Simulation summary

Zr₃Rh₅ in Cmcm was studied in DFT-r2SCAN, where its heat of formation equals -0.86 eV per atom. Within DFT-r2SCAN, a MgTi₄N₅(010) slab in Immm (remark: on (010), C next to Ti, H to N and Ti) is found to have an Ea(CH₄* dissociation, r2SCAN) of 1.26 eV, a r2SCAN activation energy for CH₄ dissociation from the gas phase of 1.17 eV and an ETS(CH₄ dissociation, r²SCAN) of 1.17 eV. Within an optimally tuned hybrid (PBE-based, with a spin-orbit correction), TlVO₃ in Pbcm is found to have an offset of the lowest direct gap above the band gap, calculated with the optimally tuned hybrid of 0.06 eV. Sb(BF₄)F₄ in Cmcm was studied in DD-RSH-CAM with spin-orbit coupling, where its calculated energy band gap equals 12.06 eV.